Simulation summary

Compound	Case	Method	Zero point energy (ZPE) [eV]
gaseous SiO(OH)	name: hydroxooxosilicon	ωB97X-D3(BJ)	0.459